Computed values

Compound	Functional	Remark	Reaction energy at infinite separation of the adsorbed species [eV]
elementary step SiHI2* + * → SiHI* + I* on tetragonal WSi2(112) with Si termination	r2SCAN+rVV10//rev-vdW-DF2	not checked against measurements	-0.66